DFT results

1. Si3N4(10-10) (β phase, NH2: 4.5 nm⁻², NH: 4.5 nm⁻²), C atom (bonded to 2 H, C and Zn; one of 2 alike) of intact adsorbed ZnEt2, surface coverage 0.76 nm⁻²: r2SCAN ΔSCF on r2SCAN+rVV10 geometries (remark: not checked against measurements) core-level binding-energy shift of C 1s with respect to C bonded to 2 H, C and Zn in ZnEt2 vapor -1.80 eV, ΔE_IS(C 1s) relative to C bonded to 2 H, C and Zn in ZnEt2 gas -0.70 eV, final-state (screening) part of the C 1s shift (relative to C bonded to 2 H, C and Zn in gaseous ZnEt2) -1.10 eV
2. monoclinic HfO2(-111) fluorinated to 18.3 F atoms/nm², C atom (bonded to 3 H and C) of intact adsorbed AlMe2(OiPr), surface coverage 0.76 nm⁻²: PBEsol ΔSCF on r2SCAN+rVV10 geometries (remark: not checked against measurements; the surface is metastable, as it has a lower form; a bond of the surface opens) carbon 1s core-electron binding energy shift (ΔCEBE) relative to C bonded to 3 H and one C in gaseous (CH3)2AlOCH(CH3)2 1.51 eV